Relaxed structures from a DFT study of interstitial Na at the perfect screw dislocation in SiC (F-43m)

They can include metastable forms and reference structures, such as a clean host or a free molecule. Learned potentials proposed many of the starting structures, and made any amorphous part.

The defect in the dipole's cell (C288NaSi288, net moment 1 μB), relaxed in r2SCAN:
577
Lattice="16.3671 -15.1168 1.5399 15.8743 15.1168 -1.5401 0 0 12.3218" pbc="T T T"
Si 23.149 7.877 -0.74
C 10.64 7.185 -0.575
C 21.356 7.28 -0.585
Si 10.641 5.302 -0.523
Si 12.421 7.827 -0.467
Si 19.548 10.428 -0.458
C 14.233 4.704 -0.384
C 19.579 4.757 -0.434
Si 16.007 5.355 -0.377
C 15.999 7.241 -0.411
Si 17.776 7.891 -0.438
C 12.419 9.711 -0.44
C 17.769 9.779 -0.397
Si 14.192 10.363 -0.367
Si 14.259 2.818 -0.275
C 14.175 12.248 -0.257
Si 15.936 12.908 -0.223
C 10.919 -0.395 0.046
Si 26.035 0.233 0.022
Si 31.336 0.304 0.015
C 15.879 14.794 -0.03
Si 4.421 0.369 0.068
C 19.766 -2.813 0.307
Si 10.874 -2.282 0.295
Si 23.024 0.427 0.306
C 4.372 2.248 0.297
Si 27.698 2.787 0.348
Si 21.541 -2.163 0.36
C 9.125 -2.99 0.524
C 25.92 2.136 0.476
Si 6.145 2.867 0.502
Si 9.092 -4.817 0.604
C 6.141 4.752 0.58
C 23.403 -5.35 0.662
Si 24.053 5.371 0.722
C 7.281 -5.359 0.845
Si 7.936 5.335 0.812
C 7.943 7.221 0.767
C 24.06 7.249 0.751
Si 25.202 -4.773 0.918
C 22.248 4.812 0.945
Si 9.741 7.81 0.929
C 25.201 -2.9 1.004
Si 22.243 2.959 1.049
Si 20.456 7.916 0.992
C 20.456 9.804 1.037
Si 5.42 -2.135 1.145
C 8.268 -0.463 1.12
C 9.802 2.14 1.072
C 11.551 4.677 1.062
Si 13.329 5.322 1.13
Si 18.678 5.385 1.113
C 13.322 7.207 1.091
C 18.676 7.272 1.086
Si 15.099 7.857 1.129
Si 11.524 10.327 1.092
C 3.649 -2.798 1.202
Si 26.967 -2.273 1.224
C 20.488 2.252 1.229
Si 11.573 2.791 1.174
C 16.904 4.735 1.172
C 15.092 9.743 1.164
Si 16.865 10.396 1.168
C 15.159 2.191 1.302
Si 16.923 2.848 1.279
C 16.84 12.282 1.281
C 26.933 -0.385 1.52
C 18.733 -0.294 1.536
Si 1.752 0.339 1.548
Si 9.945 0.264 1.46
Si 15.217 0.304 1.503
Si 20.466 0.355 1.463
C 13.466 -0.354 1.551
C 5.318 -0.256 1.576
Si 28.69 0.273 1.571
Si 13.515 -2.238 1.744
C 15.408 -12.925 1.751
Si 17.175 -12.268 1.772
C 17.077 -2.836 1.764
Si 18.842 -2.179 1.778
C 28.616 2.161 1.826
Si 3.474 2.874 1.84
C 17.153 -10.381 1.879
Si 13.578 -9.793 1.922
Si 18.929 -9.735 1.939
Si 15.346 -7.258 1.919
C 15.334 -5.372 1.881
Si 17.109 -4.722 1.878
C 11.752 -2.889 1.851
C 11.796 -10.436 1.992
C 13.567 -7.905 1.957
C 18.924 -7.847 1.965
C 20.705 -5.317 2.012
Si 11.763 -4.772 1.959
C 22.502 -2.786 2.039
Si 8.178 -2.248 2.01
Si 9.983 -7.28 2.128
Si 20.708 -7.208 2.06
C 9.983 -5.404 2.124
Si 22.5 -4.694 2.136
Si 6.997 0.443 2.105
C 7.051 2.306 2.095
Si 24.977 2.831 2.146
C 24.976 4.715 2.182
Si 23.149 7.892 2.344
Si 6.374 -4.691 2.448
C 8.858 4.69 2.426
C 26.118 -5.439 2.47
C 6.383 -2.791 2.541
Si 24.31 -2.256 2.543
Si 8.857 2.8 2.492
Si 21.345 5.423 2.517
C 10.643 7.184 2.51
C 21.353 7.298 2.502
Si 23.04 0.516 2.624
C 23.168 2.381 2.565
C 19.572 4.768 2.648
Si 10.646 5.303 2.56
Si 12.423 7.824 2.614
Si 17.774 7.89 2.644
C 12.423 9.708 2.642
Si 19.545 10.424 2.623
C 27.892 -2.907 2.741
C 14.228 4.699 2.698
Si 16.003 5.352 2.704
C 15.997 7.239 2.671
C 17.767 9.776 2.684
Si 14.195 10.361 2.715
Si 2.729 -2.175 2.806
Si 29.65 -2.245 2.845
C 12.477 2.156 2.779
C 17.816 2.227 2.841
Si 14.25 2.811 2.807
Si 19.579 2.883 2.757
C 14.179 12.247 2.825
Si 15.94 12.908 2.86
C 29.62 -0.358 3.049
Si 12.529 0.276 3.042
Si 17.844 0.339 3.034
C 10.727 -0.378 3.131
C 2.633 -0.292 3.054
C 16.106 -0.324 3.071
C 21.385 -0.257 3.051
Si 26.08 0.267 3.14
Si 31.361 0.304 3.088
Si 4.366 0.36 3.139
C 15.888 14.794 3.057
C 18.075 -12.892 3.29
Si 14.509 -12.301 3.33
C 14.413 -2.869 3.301
Si 16.173 -2.21 3.267
C 14.48 -10.412 3.437
Si 16.256 -9.762 3.429
C 18.013 -5.34 3.445
Si 14.436 -4.753 3.413
C 19.763 -2.8 3.385
Si 10.831 -2.253 3.376
Si 21.536 -2.14 3.443
C 4.371 2.249 3.378
Si 27.704 2.795 3.426
C 19.826 -10.359 3.487
C 16.245 -7.875 3.461
Si 12.67 -7.284 3.516
Si 18.024 -7.228 3.488
C 12.663 -5.401 3.484
Si 19.794 -4.694 3.505
C 24.385 -0.453 3.451
C 25.931 2.148 3.54
Si 10.895 -9.8 3.579
Si 21.606 -9.729 3.625
C 10.888 -7.92 3.622
C 21.606 -7.848 3.633
C 9.043 -2.818 3.601
Si 6.135 2.922 3.592
C 23.407 -5.369 3.737
Si 9.062 -4.739 3.682
C 6.137 4.78 3.668
Si 23.401 -7.253 3.79
Si 24.048 5.356 3.791
C 7.944 7.223 3.848
C 24.057 7.241 3.826
C 7.276 -5.336 3.929
Si 7.94 5.339 3.894
Si 25.221 -4.828 3.973
C 25.251 -2.993 4.038
C 22.24 4.801 4.025
Si 9.742 7.811 4.015
Si 22.239 2.932 4.101
C 11.545 4.667 4.148
Si 20.451 7.917 4.077
C 20.448 9.799 4.123
Si 5.421 -2.156 4.225
C 9.783 2.114 4.176
Si 13.327 5.317 4.214
Si 18.674 5.387 4.196
C 13.321 7.204 4.174
C 18.672 7.272 4.169
Si 15.098 7.856 4.212
C 15.092 9.743 4.248
Si 11.525 10.324 4.173
C 3.648 -2.807 4.282
Si 27.005 -2.292 4.285
C 20.474 2.26 4.298
Si 11.563 2.776 4.265
C 16.901 4.736 4.255
Si 16.866 10.397 4.251
C 15.156 2.191 4.382
Si 16.919 2.85 4.36
C 16.843 12.284 4.364
C 27.045 -0.401 4.548
Si 20.469 0.368 4.518
C 13.462 -0.358 4.602
C 5.258 -0.29 4.634
C 18.727 -0.287 4.604
Si 1.76 0.339 4.64
Si 15.208 0.303 4.569
Si 28.747 0.27 4.632
Si 6.978 0.417 4.622
Si 9.898 0.239 4.719
C 15.417 -12.925 4.832
C 17.074 -2.835 4.846
Si 13.509 -2.242 4.814
Si 17.18 -12.269 4.853
C 11.746 -2.897 4.909
Si 18.837 -2.173 4.857
C 28.623 2.156 4.899
Si 3.475 2.875 4.924
C 17.155 -10.383 4.96
Si 13.578 -9.791 5.004
Si 18.93 -9.738 5.02
C 13.567 -7.904 5.04
C 18.922 -7.852 5.045
Si 15.345 -7.258 5.001
C 15.333 -5.372 4.964
Si 11.759 -4.778 5.027
Si 17.107 -4.722 4.96
C 11.798 -10.433 5.074
Si 20.705 -7.22 5.138
C 20.697 -5.334 5.087
C 22.484 -2.834 5.091
C 24.371 -0.475 5.132
Si 9.979 -7.285 5.19
C 9.979 -5.407 5.174
Si 22.488 -4.723 5.206
C 7.041 2.239 5.154
Si 24.955 2.8 5.184
Si 8.172 -2.3 5.269
C 24.962 4.695 5.255
Si 23.146 7.878 5.423
Si 6.363 -4.703 5.539
Si 24.296 -2.321 5.452
C 8.848 4.687 5.506
C 26.116 -5.436 5.555
C 6.364 -2.818 5.645
C 8.261 -0.471 5.608
C 23.141 2.282 5.572
Si 8.837 2.795 5.572
Si 10.641 5.302 5.642
Si 21.344 5.416 5.589
C 10.639 7.185 5.593
C 21.351 7.29 5.583
C 19.571 4.767 5.73
Si 12.421 7.825 5.698
Si 17.775 7.892 5.727
C 12.419 9.709 5.726
Si 19.547 10.429 5.707
C 27.893 -2.912 5.821
Si 19.579 2.882 5.83
C 14.233 4.704 5.78
Si 16.006 5.356 5.787
C 15.998 7.242 5.754
C 17.769 9.78 5.767
Si 14.192 10.361 5.797
Si 2.733 -2.169 5.89
Si 29.652 -2.248 5.927
C 12.496 2.159 5.863
C 17.815 2.226 5.922
Si 14.258 2.818 5.889
C 14.174 12.246 5.909
Si 15.935 12.907 5.942
Si 26.029 0.23 6.034
Si 23.008 0.451 5.962
C 29.628 -0.361 6.131
C 2.663 -0.286 6.144
C 21.31 -0.317 6.063
Si 12.612 0.275 6.123
Si 17.841 0.338 6.109
C 15.88 14.793 6.139
C 10.919 -0.395 6.209
C 16.093 -0.324 6.154
Si 31.363 0.304 6.173
Si 4.423 0.37 6.231
Si 16.168 -2.21 6.348
C 18.077 -12.892 6.373
Si 14.513 -12.3 6.409
C 14.404 -2.865 6.382
C 14.481 -10.413 6.516
Si 16.255 -9.764 6.509
C 16.244 -7.878 6.541
C 18.009 -5.347 6.525
Si 14.431 -4.752 6.494
C 19.754 -2.82 6.459
Si 10.874 -2.282 6.457
Si 21.523 -2.178 6.497
C 4.373 2.249 6.459
Si 27.684 2.773 6.492
C 19.827 -10.358 6.569
Si 12.663 -7.283 6.596
Si 18.022 -7.232 6.568
C 12.654 -5.397 6.565
Si 19.789 -4.707 6.584
C 25.895 2.108 6.585
Si 10.883 -9.805 6.656
Si 21.606 -9.723 6.716
C 10.877 -7.914 6.701
C 21.606 -7.844 6.717
C 9.125 -2.99 6.686
Si 6.146 2.868 6.664
C 6.142 4.754 6.742
C 23.402 -5.363 6.813
Si 9.091 -4.817 6.766
Si 23.401 -7.249 6.871
Si 24.055 5.348 6.866
C 7.941 7.226 6.929
C 24.059 7.234 6.907
C 7.28 -5.357 7.008
Si 25.202 -4.784 7.036
Si 7.936 5.338 6.974
C 25.205 -2.904 7.068
C 22.25 4.789 7.09
Si 9.734 7.829 7.089
C 9.802 2.142 7.235
Si 22.249 2.929 7.158
C 11.55 4.68 7.227
Si 20.457 7.915 7.158
C 20.456 9.803 7.202
Si 26.98 -2.279 7.344
Si 5.42 -2.134 7.309
C 8.268 -0.462 7.282
Si 11.573 2.793 7.338
C 16.905 4.736 7.338
Si 13.329 5.323 7.294
Si 18.678 5.385 7.278
C 13.321 7.209 7.256
C 18.676 7.272 7.251
Si 15.098 7.858 7.293
C 15.089 9.744 7.329
Si 11.514 10.339 7.251
Si 16.863 10.396 7.333
C 3.649 -2.797 7.366
C 20.485 2.246 7.368
Si 16.924 2.849 7.445
C 16.837 12.282 7.446
C 15.16 2.191 7.468
C 26.957 -0.397 7.557
Si 9.944 0.265 7.622
Si 20.454 0.352 7.583
C 13.467 -0.355 7.718
C 5.317 -0.255 7.739
C 18.73 -0.3 7.686
Si 1.752 0.338 7.714
Si 15.217 0.304 7.672
Si 28.705 0.27 7.682
C 15.415 -12.925 7.913
Si 17.179 -12.268 7.934
C 17.078 -2.838 7.925
Si 13.515 -2.24 7.908
Si 18.844 -2.184 7.939
C 17.154 -10.382 8.041
C 15.332 -5.375 8.042
Si 17.108 -4.725 8.039
C 11.751 -2.891 8.013
C 28.604 2.154 7.974
Si 3.474 2.875 8.002
C 11.787 -10.448 8.148
Si 13.571 -9.799 8.081
Si 18.929 -9.736 8.101
C 13.563 -7.91 8.118
C 18.923 -7.85 8.125
Si 15.343 -7.261 8.08
Si 11.761 -4.775 8.12
Si 20.706 -7.214 8.22
C 20.701 -5.327 8.168
C 22.498 -2.817 8.167
Si 8.178 -2.248 8.172
Si 9.981 -7.287 8.287
C 9.982 -5.409 8.285
Si 22.492 -4.711 8.287
Si 6.997 0.445 8.268
Si 23.037 0.423 8.277
C 7.051 2.308 8.256
Si 24.975 2.798 8.259
C 24.972 4.692 8.334
Si 23.152 7.882 8.501
C 26.1 -5.406 8.626
Si 6.373 -4.692 8.611
Si 24.313 -2.302 8.579
C 23.167 2.278 8.644
C 8.857 4.696 8.588
C 6.383 -2.792 8.704
Si 8.857 2.804 8.654
Si 10.643 5.313 8.721
Si 21.357 5.397 8.67
C 10.636 7.201 8.671
C 21.359 7.28 8.662
C 24.479 -0.517 8.772
C 19.581 4.758 8.808
C 15.997 7.239 8.833
Si 12.419 7.834 8.776
Si 17.774 7.889 8.806
C 12.412 9.72 8.804
C 17.767 9.775 8.846
Si 19.545 10.422 8.786
C 27.869 -2.894 8.897
C 12.478 2.157 8.941
Si 19.593 2.872 8.912
C 14.229 4.7 8.86
Si 16.004 5.353 8.867
Si 14.187 10.366 8.877
Si 2.726 -2.175 8.971
Si 29.633 -2.242 9.005
C 17.829 2.223 9.003
Si 14.252 2.812 8.97
C 14.164 12.253 8.988
Si 15.928 12.909 9.022
C 21.458 -0.261 9.133
C 29.586 -0.356 9.204
C 2.63 -0.293 9.22
C 16.124 -0.324 9.238
Si 26.111 0.218 9.17
Si 12.53 0.276 9.206
Si 17.87 0.335 9.202
Si 31.341 0.304 9.25
C 15.867 14.795 9.221
C 10.727 -0.378 9.294
Si 4.364 0.36 9.303
Si 16.18 -2.211 9.431
C 18.076 -12.892 9.453
Si 14.502 -12.303 9.486
C 14.417 -2.869 9.463
C 19.78 -2.8 9.54
Si 10.832 -2.254 9.537
C 4.37 2.25 9.54
C 14.475 -10.415 9.596
C 19.827 -10.358 9.648
Si 16.253 -9.764 9.589
C 16.243 -7.876 9.621
Si 18.024 -7.228 9.649
C 12.663 -5.404 9.645
C 18.016 -5.339 9.606
Si 14.437 -4.754 9.575
Si 21.566 -2.145 9.583
Si 27.685 2.782 9.584
Si 10.889 -9.812 9.736
Si 12.667 -7.288 9.676
Si 19.799 -4.694 9.665
C 25.911 2.124 9.679
Si 21.607 -9.726 9.787
C 10.886 -7.928 9.781
C 21.606 -7.845 9.794
Si 9.062 -4.743 9.842
C 9.043 -2.821 9.762
Si 6.135 2.924 9.754
C 6.137 4.783 9.829
C 23.401 -5.357 9.898
Si 24.058 5.345 9.944
Si 23.399 -7.243 9.952
C 7.942 7.233 10.01
C 24.06 7.232 9.984
C 7.277 -5.344 10.088
Si 25.202 -4.782 10.139
Si 7.94 5.346 10.056
C 25.208 -2.924 10.198
C 22.264 4.759 10.178
Si 9.734 7.833 10.177
Si 20.454 7.908 10.234
C 9.783 2.114 10.336
Si 22.247 2.885 10.275
C 11.544 4.67 10.305
C 13.319 7.207 10.332
C 18.675 7.266 10.329
C 20.45 9.793 10.281
Si 11.513 10.341 10.338
C 3.648 -2.809 10.444
Si 26.97 -2.274 10.449
Si 5.421 -2.157 10.386
Na 23.937 0.795 10.396
Si 11.563 2.778 10.424
C 16.906 4.733 10.415
Si 13.326 5.319 10.373
Si 18.68 5.38 10.356
Si 15.097 7.858 10.371
C 15.09 9.745 10.406
Si 16.864 10.398 10.41
C 15.162 2.19 10.543
C 20.493 2.245 10.459
Si 16.928 2.847 10.521
C 16.84 12.285 10.522
C 26.963 -0.39 10.711
Si 15.218 0.303 10.731
Si 20.566 0.363 10.672
C 13.468 -0.357 10.763
C 5.258 -0.291 10.795
C 18.795 -0.287 10.764
Si 1.748 0.338 10.803
Si 28.695 0.27 10.794
Si 6.977 0.417 10.782
Si 9.897 0.24 10.879
C 15.407 -12.926 10.991
Si 17.174 -12.27 11.013
C 17.089 -2.831 11.006
Si 13.512 -2.242 10.974
Si 18.861 -2.174 11.018
C 17.152 -10.383 11.12
C 15.336 -5.371 11.125
Si 17.113 -4.72 11.121
C 11.748 -2.897 11.069
C 28.607 2.158 11.062
Si 3.472 2.875 11.085
C 11.791 -10.44 11.235
Si 13.574 -9.795 11.164
Si 18.929 -9.736 11.18
C 13.565 -7.906 11.201
C 18.923 -7.85 11.206
Si 15.345 -7.258 11.162
Si 11.761 -4.779 11.188
Si 9.981 -7.288 11.349
Si 20.707 -7.213 11.3
C 9.98 -5.409 11.334
C 20.702 -5.326 11.25
C 22.491 -2.807 11.261
C 7.04 2.239 11.314
Si 22.493 -4.7 11.371
Si 8.171 -2.301 11.429
Si 24.979 2.869 11.439
C 24.971 4.729 11.432
C 26.1 -5.403 11.724
Si 6.364 -4.707 11.697
Si 24.294 -2.269 11.692
Si 8.837 2.795 11.731
C 8.848 4.687 11.665
Si 21.354 5.404 11.748
C 6.364 -2.821 11.804
C 8.26 -0.472 11.767
C 23.146 2.275 11.841
C 27.868 -2.893 11.993
Si 2.732 -2.169 12.048
C 12.496 2.159 12.02
Si 19.592 2.871 11.998
Si 29.631 -2.241 12.092
C 24.417 -0.522 12.084
C 17.826 2.223 12.082
C 29.583 -0.356 12.304
C 2.66 -0.286 12.302
C 16.112 -0.322 12.309
C 21.361 -0.302 12.294
Si 12.613 0.275 12.28
Si 17.871 0.336 12.266
C 18.072 -12.892 12.534
C 14.409 -2.862 12.541
Si 16.176 -2.208 12.507
Si 14.502 -12.302 12.569
C 14.478 -10.414 12.677
C 19.826 -10.357 12.73
Si 16.254 -9.764 12.669
C 16.245 -7.877 12.702
Si 18.024 -7.23 12.729
C 12.657 -5.393 12.726
C 18.014 -5.343 12.687
Si 14.434 -4.749 12.654
Si 19.794 -4.699 12.747
Si 10.897 -9.793 12.821
Si 12.667 -7.279 12.757
Si 21.605 -9.72 12.877
C 10.882 -7.906 12.863
C 21.606 -7.839 12.879
Si 23.4 -7.239 13.035
